Task: estimate the transition-state theory on RPBE with r2SCAN+rVV10's prefactor result for a lone Mo adatom at a square-microfaceted A step on Al(111) (remark: the same calculation in r2SCAN+rVV10 missed its lab check on barriers; the adatom is metastable, as it's lower once it enters or rearranges the surface).
Answer: hopping rate per path along the step edge, at its foot, at 25 °C 4100 s⁻¹, hopping rate per path along the step edge, at its foot, at 100 °C 280000 s⁻¹, hopping rate per path along the step edge, at its foot, at 250 °C 3.4e+07 s⁻¹ and hopping rate per path along the step edge, at its foot, at 400 °C 4.8e+08 s⁻¹

Task: estimate the transition-state theory on r2SCAN+rVV10 result for a single Zr adatom at an A step (with a square microfacet) of Cu(111) (remark: this method missed its lab check on barriers; the adatom is metastable, as it's lower once it enters or rearranges the surface).
Answer: hopping rate per path along the step edge, at its foot, at 25 °C 1.5e+09 s⁻¹, hopping rate per path along the step edge, at its foot, at 100 °C 6.7e+09 s⁻¹, hopping rate per path along the step edge, at its foot, at 250 °C 3.6e+10 s⁻¹ and hopping rate per path along the step edge, at its foot, at 400 °C 9e+10 s⁻¹